V_O–N complex near the a-Al2O3/a-InGa3Zn2O8 interface, within non-crystalline InGa3Zn2O8, 1.1 Å from interface no. 1 / r2SCAN meta-GGA (remark: one site in one model; the glass itself may hold the carrier; includes a wider rearrangement of the stack; the same calculation in HSE06 missed its lab check) / transition level above valence band of amorphous InGa3Zn2O8 (+2/-1): 1.17 eV
V_O plus 2 N replacing 2 neighboring O, near the a-HfO2/a-InGa3Zn2O8 heterointerface, within non-crystalline InGa3Zn2O8, 0.7 Å from interface no. 1 / TASK (remark: one site in one model; a metastable level in HSE06; the glass itself may hold the carrier; the same calculation in HSE06 missed its lab check) / transition level above valence band of amorphous InGa3Zn2O8 (-1/-2): 1.91 eV